{"compound": "Na2HCl", "space_group": "R-3m", "method": "DFT (PBEsol)", "E_form [eV/atom]": -1.0}